- Ca2PI (space group R-3m): HSE06@PBE computed E_gap 2.43 eV
- VMoC (space group I-4m2): DFT-PBEsol frequency of the lowest Γ-point optical mode (negative values denote imaginary frequencies) 155.8 cm⁻¹, ρab (phonon-limited, 300 K) 33.52 μΩ cm, phonon resistivity ρph parallel to c at T = 300 K 115.7 μΩ cm, λ 0.552, electron mean free path λ (300 K) 2.891 nm
- ferroelectric NaNO2, +1% biaxial strain in (010), no Poisson relaxation: DFT (LDA) computed minimum vertical band gap 2.387 eV; vs expt.: unstrained NaNO2 (Imm2): optical gap 3.14 eV (single crystal, 298 K, approximate, optical absorption edge)
- Zn3CdSe4 (zinc cadmium selenide) (space group Cm): DFT-PBEsol Voigt–Reuss–Hill shear modulus 23.22 GPa, Young's modulus (Voigt–Reuss–Hill average) 61.81 GPa, maximum zone-centre phonon frequency ω_max of the modelled cell 216.5 cm⁻¹, formation energy referenced to the P63mc phases of CdSe and ZnSe 15.72 meV/atom, ν (Hill average) 0.331, vL (polycrystal) 4.107 km/s